First-principles data

Task: estimate the RPBE//rev-vdW-DF2 result for Ta(N(CH3)2)2N adsorbed on N-terminated ε-TaN(10-11) (remark: the same calculation in rev-vdW-DF2 missed its lab check).
Answer: formation energy (against Ta(s), CH4(g), NH3(g) and H2(g)) 1.73 eV